{"compound": "Nb12O33W", "space_group": "C2", "method": "r²SCAN with the gap of HSE06, with independent particles", "film's extinction coefficient k at 248 nm": 0.58, "film's refractive index n at 248 nm": 3.01}
{"compound": "Ba4Nb4O24Pb2SnTi4", "space_group": "P-42m", "method": "r²SCAN, with independent particles", "film's extinction coefficient k at 248 nm": 1.60, "film's refractive index n at 248 nm": 2.79}
{"compound": "Co17Al15", "space_group": "P4/mmm", "method": "r²SCAN, with independent particles", "film's extinction coefficient k at 248 nm": 1.62, "film's refractive index n at 248 nm": 2.80}
{"compound": "ordered AgCdGa0.75Al0.25Te1.5Se1.5", "space_group": "P2", "method": "r²SCAN with the gap of HSE06, with independent particles", "film's extinction coefficient k at 248 nm": 1.64, "film's refractive index n at 248 nm": 2.78}
{"compound": "LiN4TiVZn", "space_group": "Pc", "method": "r²SCAN with the gap of HSE06, with independent particles", "film's extinction coefficient k at 248 nm": 1.49, "film's refractive index n at 248 nm": 2.75}
{"compound": "O10TaV3", "space_group": "P1", "method": "r²SCAN+U with the gap of HSE06, with independent particles", "film's extinction coefficient k at 248 nm": 1.67, "film's refractive index n at 248 nm": 2.79}
{"compound": "GaHf7O", "space_group": "P3m1", "method": "r²SCAN, with independent particles", "film's extinction coefficient k at 248 nm": 2.11, "film's refractive index n at 248 nm": 1.76}
{"compound": "Ag2MgGeTe4", "space_group": "I-4", "method": "r²SCAN with the gap of HSE06, with independent particles", "film's extinction coefficient k at 248 nm": 1.63, "film's refractive index n at 248 nm": 2.52}